Simulation summary

Nb₄Rh₄Sn₃Sb (niobium rhodium tin antimonide) [#215] by PET-OMat-S (machine-learned potential) (remark: without LO-TO splitting) => highest phonon wavenumber at q = 0 (without LO–TO splitting) 225 cm-1